Simulation summary

Within r2SCAN+rVV10, silicon-carbon glass (79 at.% Si and 21 at.% C, mass density 2.414 g cm⁻³) (remark: a learned potential made the glass) is found to have a 300 K min. thermal conductivity (Cahill-Pohl) of 1.2 W/m-K, a Cahill minimum lattice thermal conductivity κ_min at high temperature of 1.5 W/m-K, a longitudinal elastic wave speed of 8.23 km s⁻¹ and a transverse sound speed cT of 5.03 km s⁻¹.
Within r2SCAN+rVV10, Te0.49Si0.31Ge0.2 glass (remark: a learned potential made the glass; its conductivities tend to be high) is found to have a 300 K min. thermal conductivity (Cahill-Pohl) of 0.33 W/m-K, a Cahill minimum lattice thermal conductivity κ_min at high temperature of 0.33 W/m-K, a longitudinal elastic wave speed of 2.81 km s⁻¹ and a transverse sound speed cT of 1.57 km s⁻¹.
Te0.88Sb0.12 glass was studied in r2SCAN+rVV10 (remark: a learned potential made the glass; its conductivities tend to be high), where its 300 K min. thermal conductivity (Cahill-Pohl) equals 0.22 W/m-K, its Cahill minimum lattice thermal conductivity κ_min at high temperature equals 0.22 W/m-K, its longitudinal elastic wave speed equals 2.12 km s⁻¹ and its transverse sound speed cT equals 1.11 km s⁻¹.
aluminum hafnium silicon oxynitride glass (Al0.52Hf0.38Si0.1O0.696N0.696) was studied in r2SCAN+rVV10 (remark: a learned potential made the glass), where its 300 K min. thermal conductivity (Cahill-Pohl) equals 1.1 W/m-K, its Cahill minimum lattice thermal conductivity κ_min at high temperature equals 1.3 W/m-K, its longitudinal elastic wave speed equals 5.99 km s⁻¹ and its transverse sound speed cT equals 3.18 km s⁻¹.
Within r2SCAN+rVV10, Al0.46La0.24B0.16Si0.14O1.57 glass (remark: a learned potential made the glass) is found to have a 300 K min. thermal conductivity (Cahill-Pohl) of 1.0 W/m-K, a Cahill minimum lattice thermal conductivity κ_min at high temperature of 1.2 W/m-K, a longitudinal elastic wave speed of 5.65 km s⁻¹ and a transverse sound speed cT of 3.05 km s⁻¹.
Within r2SCAN+rVV10, SiBNH glass (atomic ratio Si:B:N:H = 30:15:40:15, mass density 2.541 g cm⁻³) (remark: a learned potential made the glass) is found to have a 300 K min. thermal conductivity (Cahill-Pohl) of 1.6 W/m-K, a Cahill minimum lattice thermal conductivity κ_min at high temperature of 2.3 W/m-K, a longitudinal elastic wave speed of 9.29 km s⁻¹ and a transverse sound speed cT of 5.31 km s⁻¹.
amorphous Ta50Bi45Ge5 oxide was studied in r2SCAN+rVV10 (remark: a learned potential made the glass), where its 300 K min. thermal conductivity (Cahill-Pohl) equals 0.58 W/m-K, its Cahill minimum lattice thermal conductivity κ_min at high temperature equals 0.61 W/m-K, its longitudinal elastic wave speed equals 3.17 km s⁻¹ and its transverse sound speed cT equals 1.75 km s⁻¹.
Within r2SCAN+rVV10, amorphous C76H11Si13 (density 2.265 g/cm³) (remark: a learned potential made the glass) is found to have a 300 K min. thermal conductivity (Cahill-Pohl) of 1.7 W/m-K, a Cahill minimum lattice thermal conductivity κ_min at high temperature of 2.8 W/m-K, a longitudinal elastic wave speed of 10.4 km s⁻¹ and a transverse sound speed cT of 6.20 km s⁻¹.
Te0.84As0.08Se0.08 glass was studied in r2SCAN+rVV10 (remark: a learned potential made the glass; its conductivities tend to be high), where its 300 K min. thermal conductivity (Cahill-Pohl) equals 0.23 W/m-K, its Cahill minimum lattice thermal conductivity κ_min at high temperature equals 0.23 W/m-K, its longitudinal elastic wave speed equals 2.16 km s⁻¹ and its transverse sound speed cT equals 1.15 km s⁻¹.
Zr0.53Ta0.35Y0.12O2.12 glass was studied in r2SCAN+rVV10 (remark: a learned potential made the glass), where its 300 K min. thermal conductivity (Cahill-Pohl) equals 0.91 W/m-K, its Cahill minimum lattice thermal conductivity κ_min at high temperature equals 1.0 W/m-K, its longitudinal elastic wave speed equals 4.85 km s⁻¹ and its transverse sound speed cT equals 2.61 km s⁻¹.
silicon lanthanum oxynitride glass (Si0.61La0.39O1.313N0.328) was studied in r2SCAN+rVV10 (remark: a learned potential made the glass), where its 300 K min. thermal conductivity (Cahill-Pohl) equals 0.91 W/m-K, its Cahill minimum lattice thermal conductivity κ_min at high temperature equals 1.0 W/m-K, its longitudinal elastic wave speed equals 5.14 km s⁻¹ and its transverse sound speed cT equals 2.72 km s⁻¹.
SiCNH glass (atomic ratio Si:C:N:H = 29:36:9:26, mass density 1.934 g cm⁻³) was studied in r2SCAN+rVV10 (remark: a learned potential made the glass), where its 300 K min. thermal conductivity (Cahill-Pohl) equals 1.4 W/m-K, its Cahill minimum lattice thermal conductivity κ_min at high temperature equals 1.8 W/m-K, its longitudinal elastic wave speed equals 7.75 km s⁻¹ and its transverse sound speed cT equals 4.74 km s⁻¹.